Simulation summary

Task: estimate the r2SCAN+rVV10 result for trigonal LaMnSbO6 (P312, No. 149).
Answer: maximum site-projected spin moment 2.640 μ_B

Task: estimate the MS0 result for NiO (R-3m) (-2.25% uniaxial strain along [11-20]).
Answer: maximum site-projected spin moment 1.597 μ_B
When unstrained NiO (rhombohedral, R-3m) is measured, the ordered moment is 2 μB (for Ni, neutron diffraction).